| compound | space group | case | theory | result |
|---|---|---|---|---|
| MgCd3S2Se2 | R3m | - | r²SCAN | bulk modulus K 55 GPa |
| TiV₂C₂ | Immm, #71 | - | MS-B86bl | formation enthalpy -0.7 eV per atom |
| In₃As₂Sb | P31m, #157 | - | PET-OMat-S+D3(BJ) (machine-learned potential) | formation enthalpy -0.1 eV per atom |
| IrSn₂ | I4/mcm, #140 | - | r²SCAN | formation enthalpy -0.2 eV per atom |
| SrTl₂P₂ | P6₃/mmc, #194 | - | PET-OMAD-S+D3(BJ) (machine-learned potential) | volume 26 Å3/atom |
| C16H48Ge4Ga2P2 | P-1 | - | SOGGA | me* 0.50 mₑ |
| Na2MnF6 | P-31m | no spin | WC | energy relative to the FM-initialized state 1946 meV per Mn atom |
| CaAu₅Si₂ | Immm, #71 | - | PBEsol | formation enthalpy -0.4 eV per atom |
| HfV₅ | P2/m, #10 | fixed TiV₅ cell | PBEsol | average distance from each atom to its closest neighbor 2.475 Å; mean distance between the hafnium site and the 14 closest atoms 2.819 Å |
| La₃YBiSb₃ | Amm2, #38 | - | GAM | formation enthalpy -0.7 eV per atom |
| Ti4MoSi3 | Cmmm | at 6 GPa | PBEsol | volume 14 Å3/atom |
| V2Ga3 | P-1 | - | r2SCAN-L | mean density of states in a window of roughly ±0.2 eV centred on EF 0.430 states/eV per atom |